Computed values

With HSE06 hybrid DFT, we obtain for interstitial H in zinc-blende InP in F-43m (charge -1) (remark: rough, as it relaxed to another structure than r2SCAN's; that move may be an artifact of one k-point) a distance from H to each of its 5th through 6th closest P neighbors of 3.08 Å.